r2SCAN+rVV10 gives an α-In2Se3-type monolayer of AlInSeTe2 (Te-Al-Se-In-Te from the bottom) (relaxed from a polar start, fourfold metal below and sixfold above) (remark: not checked against measurements) an Al–Se bond distance, Al coordination number 4 of 2.31 angstrom, an Al–Te bond distance, Al coordination number 4 of 2.69 angstrom, an In–Te bond distance, In coordination number 6 of 2.84 angstrom and an In–Se bond distance, In coordination number 6 of 2.93 angstrom.